DFT results

We ran PET-OMat-S (machine-learned potential) on Ni6SnSb (#166) (2 + 2 superlattice) and found that its enthalpy of formation is -0.17 eV atom⁻¹.

We ran MS0 on TiTaCu (#129) (remark: doubtful: it includes the strain energy of another functional's geometry) and found that its enthalpy of formation is -0.09 eV atom⁻¹.

We ran r2SCAN on TaTiW2 (#51) (4 + 4 superlattice) and found that its average DOS within approximately ±0.4 eV of the Fermi level is 1.123 states/eV per atom.

When AgHgGa2O4 (P-6m2) is calculated with r2SCAN, the average DOS within approximately ±0.4 eV of the Fermi level is 0.257 states/eV per atom.

When phi-AgIn2 is calculated with HSE12s, the calculated E_gap is 0.00 eV. As measured, it has a band gap of 0 eV (C16, a metal, no gap).

We ran mTASK on Ge4SeSTe2 (#6) (1 + 1 superlattice) and found that its strong optical absorption onset E_onset at 10 μm⁻¹ is 1.693 eV, its reflectivity R(λ = 589 nm) is 37.70 %, its n at 589 nm is 3.946, its optical constant k at λ = 589 nm is 0.934, its n at 193 nm is 1.503 and its optical constant k at λ = 193 nm is 2.278.

When Ti2W2Co2CuAg (Pm) (2 + 2 superlattice) is calculated with r2SCAN, the calculated E_gap is 0.00 eV.

We ran LDA on ZnSiO3 (#161) and found that its orientationally averaged effective hole mass (harmonic average) is 1.990 m0.

We ran HSE12s+SOC on CdHgS2 (R-3m) and found that its mean atomic volume is 20.5 Å³/atom.

When MgCdSc4O2 (#166) (1 + 1 superlattice) is calculated with AM05, the average DOS within approximately ±0.4 eV of the Fermi level is 0.624 states/eV per atom.

We ran PET-OMat-S (machine-learned potential) on NbAl (#123) and found that its enthalpy of formation is -0.29 eV atom⁻¹.

When Zr2TiSnS2Se6 (#8) (2 + 2 superlattice) is calculated with BEEF-vdW (remark: doubtful: it includes the strain energy of another functional's geometry), the enthalpy of formation is -1.03 eV atom⁻¹.

When HfTiInGa (#99) is calculated with PBEsol, the mean atomic volume is 18.0 Å³/atom.

When VZnAlGa (I-4m2) (1 + 1 superlattice) is calculated with r2SCAN, the density ρ is 6.270 g cm⁻³, the mean nearest-neighbour distance is 2.593 Å, the cell length a is 3.667 Å, the lattice constant c is 8.389 Å, the mean separation ⟨d⟩ between gallium and its 12 closest neighbors is 2.722 Å and the mean separation ⟨d⟩ between aluminum and its 12 closest neighbors is 2.722 Å.

We ran r2SCAN on TiRhCu2Ni2 (#44) (1 + 1 superlattice) and found that its shear modulus (VRH average) is 88.48 GPa, its Hill Young's modulus EH is 232.1 GPa, its Poisson's ratio (Voigt–Reuss–Hill average) is 0.311, its polycrystalline longitudinal sound velocity is 5.985 km s⁻¹, its transverse sound velocity vt of the polycrystalline aggregate is 3.131 km s⁻¹ and its elastic Debye temperature θD is 454.0 K.

When Co2Ni3Pt3Al4 (#6) (1 + 1 superlattice) is calculated with PBEsol, the mean atomic volume is 12.6 Å³/atom.